First-principles data

Calculations on layered hexagonal AlN co-doped with 16.7 cat% Zn and 16.7 cat% Si, held flat (unstressed, disorder represented by a single Al32Zn8Si8N48 quasirandom cell) with r2SCAN+rVV10 (remark: not checked against measurements) yield an energy relative to the wurtzite phase of 332.3 meV per formula unit.
Calculations on tetragonal ZrO2:Y,Ta (P42/nmc, 6.25% Y and 6.25% Ta relative to all cations) (unstressed, disorder represented by a single Zr28Y2Ta2O64 quasirandom cell) with r2SCAN+rVV10 (remark: not checked against measurements) yield a shortest lattice parameter of the pseudocubic cell of 5.089 Å, an intermediate pseudo-cubic cell parameter of 5.100 Å and a pseudocubic long-axis length of 5.206 Å.
Calculations on a substitutional As impurity at the Zr site in O4 Si1 Zr1 [I4_1/amd] with r2SCAN yield a shortest As–O bond length, q = +1 of 1.86 Å, a Δr(As) from the lattice site, q = +1 of 0.41 Å, a shortest As–O bond length, q = 0 of 1.95 Å and a Δr(As) from the lattice site, q = 0 of 0.36 Å.
Calculations on gaseous Ta(OEt)2⁺ (singlet, cation of: diethoxotantalum) with PBE0-D3(BJ)//ωB97X-D3(BJ) (remark: a ground state's spin is unsure) yield a singlet–triplet splitting ΔEST (triplet minus singlet, no ZPE) of -0.01 eV.
With PBEsol, we obtain for wurtzite AlN with Be on 25% of the cation sites and Sn on 25% of the cation sites (stress-free, one quasi-random Al24Be12Sn12N48 cell) a piezoelectrically stiffened longitudinal sound velocity along the c axis of 8.48 km/s.
With HSE06, we obtain for defect complex of an oxygen vacancy and an added nitrogen atom near the a-Al2O3/a-InGaZnO4 heterointerface (2.4 angstroms inside the InGaZnO4 (amorphous) from interface 1) (remark: one site in one model; the glass itself may hold the carrier; includes a wider rearrangement of the stack; its depth differs with its charge; this method missed its lab check) a thermodynamic charge-state transition energy (+3/+1) measured from the valence band top of amorphous InGaZnO4 of 1.77 eV.
Calculations on a free-standing (112) film of 5 cation layers cut from tetragonal (P42/nmc) HfO2 (indexed on a 3.6 × 3.6 × 5.2 Å cell, bare, held to its symmetry) with one-shot HSE06 on r2SCAN+rVV10 orbitals and geometries (remark: this method missed its lab check; keeps its phase only while its symmetry is held; the k-mesh can miss a band edge) yield an ionization energy from the bulk VBM averaged over both surfaces of 7.41 eV.
With HSE06, we obtain for a vacant O site with 2 N occupying 2 adjacent O sites, near the amorphous Al2O3/amorphous InGa3Zn2O8 interface (0.7 angstroms inside the Al2O3 (amorphous) from interface 1) (remark: one site in one model; this method missed its lab check) an a_iso (14N, atom with the most spin, q = +1) of 25.5 MHz.